First-principles data

Crystal; Symmetry; System; Functional; Result
monoclinic ordered Cd0.2Zn0.8O; No. 8; +0.8% biaxial strain in the (001) plane; PBEsol; atomic volume 12.7 Å^3/atom
hexagonal Ga3Mn6MgAs3; No. 187; +1.6% biaxial strain in the (0001) plane; PBE; total magnetic moment per atom 0.99 μB/atom